First-principles data

- MnFeGe in Pmmn, No. 59, +0.8% biaxial strain in the (001) plane: r2SCAN density of states within about 0.2 eV of the Fermi level 0.488 states/eV per atom, spin polarisation near the Fermi level -35.18 %, largest spin moment on one atom 3.427 μB, orbital moment of the most magnetic element 0.018 μB, energy relative to the unstrained cell 1.094 meV/atom, mean in-plane stress, positive in tension 1.333 GPa
- YB2C2 in P4/mbm: optB88-vdW density of states within about 0.2 eV of the Fermi level 0.186 states/eV per atom
- CSe in Pnma, No. 62, at 1 GPa: r²SCAN+D3(BJ) (remark: doubtful: two programs disagree under rev-vdW-DF2) computed smallest direct gap 2.287 eV
- Ti2Pd3NiGe3 in Amm2, No. 38, -2.25% biaxial strain in the (001) plane: PBEsol density of states within about 0.2 eV of the Fermi level 0.930 states/eV per atom, energy relative to the unstrained cell 12.46 meV/atom, mean in-plane stress, positive in tension -5.730 GPa
- bismuth(III) sulfide (Bi2S3) in Pccn, No. 56: HSE06 computed smallest direct gap 2.411 eV [experiment: Bi2S3 (Pnma): smallest direct gap 1.7 eV (electrodeposited film)]
- CdHfO3 in R-3, on the lattice of ZnHfO3: r2SCAN (remark: doubtful) hole mass (harmonic mean over directions) 1.322 m_e
- Fr3HF2 in P-3m1, No. 164: HSE06 computed band gap 3.5 eV
- wolframite-type magnesium molybdate in P2/c, No. 13: r2SCAN (remark: doubtful) hole mass (harmonic mean over directions) 2.947 m_e